First-principles data

Ti4Zr4CN [C2/m]
functional: PBEsol
remark: without LO-TO splitting
highest optical phonon frequency at Γ: 682 1/cm

Sn3Ge [I-42d], on the lattice of Sn3Pb
functional: GAM
D(E) averaged from about 0.2 eV below to about 0.2 eV above E_F: 0.643 states/eV per atom

double perovskite Sr₂AlTaO₆ [Fm3̄m, no. 225]
functional: HSE06
average volume per atom: 12 Å3/atom

Pt8Zr [I4/mmm]
functional: SG4
formation energy: -0.5 eV per atom

orthorhombic Mn₄Pt₂LiCu [C222, no. 21]
functional: PBEsol+DMFT
largest long-lived d-shell local moment in the paramagnetic state: 3.777 Bohr magnetons
largest instantaneous d-electron local moment: 3.887 Bohr magnetons

triclinic PtSCl₂ [P1̄, no. 2], (100) plane strained biaxially by -1.2%
functional: r²SCAN+rVV10
strain energy per atom: 0.714 meV/atom
mean in-plane stress (negative in compression): -0.343 GPa

tetragonal BiSO [I4/mmm, no. 139]
functional: HSE06
theoretical VBM–CBM gap: 1.1 eV

orthorhombic ZrNiSi₃ [Cmmm, no. 65]
functional: PBEsol
D(E) averaged from about 0.2 eV below to about 0.2 eV above E_F: 0.203 states/eV per atom
Hill shear modulus: 96.94 GPa
Hill-averaged Young's modulus: 241.6 GPa
Poisson's ratio ν_H in the Hill approximation: 0.246
longitudinal wave velocity of the polycrystalline aggregate: 7.391 km s⁻¹
polycrystalline transverse sound velocity: 4.289 km s⁻¹

rhombohedral Al₆BSb₇ [R3m, no. 160]
functional: PBEsol
D(E) averaged from about 0.4 eV below to about 0.4 eV above E_F: 0.064 states/eV per atom

trigonal In₂Te₃ [P3m1, no. 156]
functional: rVV10
formation energy: -0.1 eV per atom
measured: In2Te3 (F-43m): formation enthalpy -191.7 kJ/mol

tetragonal NiCu₄Al₂ [I4mm, no. 107]
functional: BEEF-vdW
formation energy: -0.1 eV per atom

MoCu2 [I4/mmm]
functional: SevenNet-0 (machine-learned potential)
formation energy: 0.2 eV per atom

ZrPt2SSe5 [P3m1]
functional: r²SCAN+D3(BJ)
remark: doubtful: so small a gap may close between the k-points
theoretical VBM–CBM gap: 0.0 eV

monoclinic MnAu₃Mg [P2₁/m, no. 11]
functional: PBEsol
D(E) averaged from about 0.2 eV below to about 0.2 eV above E_F: 0.386 states/eV per atom
spin polarization around the Fermi energy: -20.54 %
largest on-site spin moment: 3.858 Bohr magnetons

Mg3Zn2STe4 [R3m], on the lattice of Cd3Zn2STe4
functional: HSE06
theoretical minimum vertical band gap: 1.619 eV

triclinic C₁₂H₁₄N₄O₆Zn [P1̄, no. 2]
functional: r²SCAN+D3(BJ)
longest Zn bond length in the first coordination shell: 2.111 angstrom

rhombohedral MgMn₂C [R3m, no. 160]
functional: PBEsol+DMFT
largest long-lived d-shell local moment in the paramagnetic state: 1.815 Bohr magnetons
largest instantaneous d-electron local moment: 2.561 Bohr magnetons
quasiparticle mass enhancement: 3.995

Mn6CN2 [P-31m], at 10 GPa
functional: r²SCAN
remark: doubtful
average volume per atom: 10 Å3/atom

cubic SrP [Fm3̄m, no. 225]
functional: r²SCAN+D4
D(E) averaged from about 0.2 eV below to about 0.2 eV above E_F: 1.572 states/eV per atom
average v_F: 3.149 10⁵ m/s

Ni2CoAgIn2 [Amm2]
functional: MACE-MPA-0 (machine-learned potential)
average volume per atom: 18 Å3/atom

rhombohedral Ga₂PAs [R3̄m, no. 166]
functional: SCAN+rVV10
theoretical minimum vertical band gap: 1.160 eV
measured: GaP0.5As0.5 (alloy, F-43m): smallest direct gap 2.04 eV (polycrystal, 1e+17 carriers per cm³, 300 K, electroreflectance)

triclinic C₅H₁₀N₁₀S₂ [P1̄, no. 2]
functional: rVV10
compression modulus: 10 GPa

tetragonal Nb₈Mn [I4/mmm, no. 139]
functional: PBEsol
lowest optical-branch frequency at the BZ center (negative for an imaginary mode): 101.7 1/cm

Ba2ScTaO6 [P4/mmm]
functional: r²SCAN
remark: doubtful
directionally averaged hole effective mass (harmonic mean): 1.663 mₑ